Formula & Method & Nearest-neighbour C_ads–Ir_surf distance [angstrom] & C–H bond length in the adsorbate [angstrom] & C–C bond distance in the adsorbate [angstrom] & C–O bond length in the adsorbate [angstrom] \\
\hline
CH2CO adsorbate on Ir(211) & rev-vdW-DF2 & 2.02 & 1.10 & 1.51 & 1.20 \\